Calculated properties

Cr2 Gd1 Li1 O8 (space group I-4m2, no. 119)
functional: r2SCAN
atomic volume: 13.0 Å^3/atom

Be1 Cl4 K1 Tl1 (space group P2_1/m, no. 11)
functional: r2SCAN shifted to the HSE06 gap with spin–orbit coupling
long-wavelength index of refraction: 1.80
ε_∞: 3.24
n at 589 nm: 1.84
birefringence Δn at long wavelengths: 0.025
Δn at 589 nm: 0.028
Abbe coefficient: 31

CeOF (space group R-3m)
functional: HSE06
calculated E_g^dir: 3.60 eV

Ag3 F6 Zn1 (space group P2_1/c, no. 14)
functional: r2SCAN shifted to the HSE06 gap
long-wavelength index of refraction: 2.07
ε_∞: 4.30
n at 589 nm: 1.74
birefringence Δn at long wavelengths: 0.387
Δn at 589 nm: 0.498
direct absorption edge (α = 1 μm⁻¹): 1.66 eV